DFT results

According to GLLB-SC, Sr$_{2}$Sn (#225) has a hole mass (harmonic mean over directions) of 0.627 m_e. At the MACE-MPA-0 (machine-learned potential) level, CaCd$_{3}$ (#221) shows an energy of formation of -0.25 eV/atom. In the lab, CaCd3 (phase not stated) shows a formation enthalpy of -30 kcal/mol (298 K). According to HSE, K$_{2}$PbGeBr$_{6}$ (#146) (remark: without LO-TO splitting) has a top optical phonon of 178 cm-1. At the r²SCAN level, Zn2PBr (I-42d) (-1.5% uniaxial strain along [001], other dimensions held) shows a lowest optical phonon at the zone centre (negative if imaginary) of 44.46 cm⁻¹, a mean electronic relative permittivity of 5.850, a long-wavelength refractive index (mean over directions) of 2.419 and a birefringence (extraordinary less ordinary index) of 0.027.